Simulation summary

Compound; Space group; Functional; Result
Li2BeGeS4; C2221; DFT-HSE06; "computed direct band gap 3.92 eV; computed Eg^SOC 3.43 eV"
hexagonal KAu₅; P6/mmm; DFT-r2SCAN; formation energy from the elements -0.25 eV/atom